crystal; symmetry; system; functional; remark; net spin magnetisation per cell [μ_B]; maximum spin magnetic moment on a single atom [μ_B]
C-type Lu₂Si₂O₇; -; Bi-on-Si substitution (Bi_Si), 1 in every 8 substituted; MVS; -; 1.01; 0.276
ZnInF₅ (zinc indium fluoride); No. 15; neutral vacant F site (Va_F) (site 3 of 3), 28 atoms per supercell; PBEsol; doubtful: the moment doesn't fit the electron count, so bands are partly filled on this k-mesh; 0.778; 0.132
akimotoite (MgSiO₃); -; In-on-Si substitution (In_Si), 1 in every 8 substituted; r²SCAN+D3(BJ)-ATM; -; 1; 0.091
K₂B₂Se₇; No. 2; neutral B-on-Se antisite defect (B_Se) (site 3 of 4), 44 atoms per supercell; r2SCAN; -; 1; 0.263
BiSb₅Te₉; No. 156; neutral vacant Sb site (Va_Sb) (site 3 of 5), 45 atoms per supercell; LDA; doubtful; 0.000; 0.000
MgTeMoO₆; -; Ta-on-Mo substitution (Ta_Mo) in a sheet, 1 in every 4 substituted; r2SCAN; -; 1; 0.220
Sr₂H₃B₅O₁₁; No. 5; neutral B self-interstitial (Bᵢ), 42 atoms per supercell; r2SCAN; -; 1; 0.179
RbScCr₂O₈ (rubidium scandium chromium oxide); No. 12; neutral vacant Sc site (Va_Sc), 48 atoms per supercell; TASK; doubtful: the cell, or its vacuum, may be too small for this result; 0.998; 0.112